GGA-PBEsol predicts that Al substituting for Pt in L12 CrPt3 in Pm-3m (1 in 24) (remark: doubtful) has a net spin moment of the cell of 22.34 μB.